monoclinic MgPtAu [#8] was studied in r²SCAN, where its absorption cross section per unit volume of a small sphere in water from 400 to 700 nm equals 19 μm²/μm³ and its absorption cross section per unit volume of a small sphere in water from 700 to 1350 nm equals 5.0 μm²/μm³.
Within r²SCAN, cubic Ca$_{6}$SbO$_{8}$ [#225] is found to have an absorption cross section per unit volume of a small sphere in water from 400 to 700 nm of 5.9 μm²/μm³ and an absorption cross section per unit volume of a small sphere in water from 700 to 1350 nm of 0.97 μm²/μm³.
Within r²SCAN, hexagonal Ti$_{4}$AlC$_{2}$Bi [#187] is found to have an absorption cross section per unit volume of a small sphere in water from 400 to 700 nm of 15 μm²/μm³ and an absorption cross section per unit volume of a small sphere in water from 700 to 1350 nm of 5.7 μm²/μm³.
Within r²SCAN, tetragonal Hf$_{2}$Pd [#139] is found to have an absorption cross section per unit volume of a small sphere in water from 400 to 700 nm of 14 μm²/μm³ and an absorption cross section per unit volume of a small sphere in water from 700 to 1350 nm of 4.8 μm²/μm³.
Within r²SCAN, hexagonal CaLaCu$_{2}$ [#194] is found to have an absorption cross section per unit volume of a small sphere in water from 400 to 700 nm of 26 μm²/μm³ and an absorption cross section per unit volume of a small sphere in water from 700 to 1350 nm of 6.2 μm²/μm³.
Cu3Au12In [P4/mmm] was studied in r²SCAN, where its absorption cross section per unit volume of a small sphere in water from 400 to 700 nm equals 27 μm²/μm³ and its absorption cross section per unit volume of a small sphere in water from 700 to 1350 nm equals 1.2 μm²/μm³.
monoclinic Sr$_{2}$HgBiP [#11] was studied in r2SCAN+rVV10, where its absorption cross section per unit volume of a small sphere in water from 400 to 700 nm equals 13 μm²/μm³ and its absorption cross section per unit volume of a small sphere in water from 700 to 1350 nm equals 1.6 μm²/μm³.
Within r²SCAN, GaV4S8 [F-43m] is found to have an absorption cross section per unit volume of a small sphere in water from 400 to 700 nm of 10 μm²/μm³ and an absorption cross section per unit volume of a small sphere in water from 700 to 1350 nm of 2.5 μm²/μm³.
Within r²SCAN, LaRu2AsN [Cmcm] is found to have an absorption cross section per unit volume of a small sphere in water from 400 to 700 nm of 14 μm²/μm³ and an absorption cross section per unit volume of a small sphere in water from 700 to 1350 nm of 5.5 μm²/μm³.
Within r²SCAN, Ti2Pt2Au [P4/mbm] is found to have an absorption cross section per unit volume of a small sphere in water from 400 to 700 nm of 14 μm²/μm³ and an absorption cross section per unit volume of a small sphere in water from 700 to 1350 nm of 4.7 μm²/μm³.
Within r²SCAN, SrZnAl3 [I-4m2] is found to have an absorption cross section per unit volume of a small sphere in water from 400 to 700 nm of 9.8 μm²/μm³ and an absorption cross section per unit volume of a small sphere in water from 700 to 1350 nm of 5.5 μm²/μm³.
Within r²SCAN, hexagonal BaRh$_{3}$Si$_{2}$ [#191] is found to have an absorption cross section per unit volume of a small sphere in water from 400 to 700 nm of 22 μm²/μm³ and an absorption cross section per unit volume of a small sphere in water from 700 to 1350 nm of 5.6 μm²/μm³.
Within r²SCAN, tetragonal LaPtInGa$_{2}$ [#129] is found to have an absorption cross section per unit volume of a small sphere in water from 400 to 700 nm of 15 μm²/μm³ and an absorption cross section per unit volume of a small sphere in water from 700 to 1350 nm of 5.0 μm²/μm³.
rhombohedral CaLa$_{2}$Ir [#166] was studied in r²SCAN, where its absorption cross section per unit volume of a small sphere in water from 400 to 700 nm equals 28 μm²/μm³ and its absorption cross section per unit volume of a small sphere in water from 700 to 1350 nm equals 7.6 μm²/μm³.
Within r²SCAN, orthorhombic HfGaSi [#63] is found to have an absorption cross section per unit volume of a small sphere in water from 400 to 700 nm of 8.9 μm²/μm³ and an absorption cross section per unit volume of a small sphere in water from 700 to 1350 nm of 6.8 μm²/μm³.
monoclinic TiTaMo [#8] was studied in r²SCAN, where its absorption cross section per unit volume of a small sphere in water from 400 to 700 nm equals 12 μm²/μm³ and its absorption cross section per unit volume of a small sphere in water from 700 to 1350 nm equals 4.2 μm²/μm³.